Simulation summary

Task: estimate the PET-OMat-S (machine-learned potential) result for HfTiSSe3 in C2/m (remark: doubtful: it includes the strain energy of another functional's geometry).
Answer: heat of formation -1.25 eV/atom

Q: What does HSE06+D3(BJ) give for HfTa2TiSe8 in Cm?
A: The calculated bandgap energy is 0.00 eV.